Mo(110), with half a layer of O in threefold hollows (2×1), surface Mo atom (bonded to 2 O and 10 Mo, and to Cl of the adsorbate; 1.1 Å below the adsorbate-free surface's top heavy atom) beside reacted SiCl4 (split into Cl3Si (on O) and Cl (on Mo)), coverage 0.89 per nm² | PBEsol ΔSCF on r2SCAN+rVV10 geometries (remark: its lab check passed, but had no case like this; other products may be lower) | Mo 3d5/2 binding energy (referenced to the Fermi level, calibrated to one measured line) 228.27 eV | molybdenum 3d5/2 core-electron binding energy shift (ΔCEBE) from the same level in the substrate 0.37 eV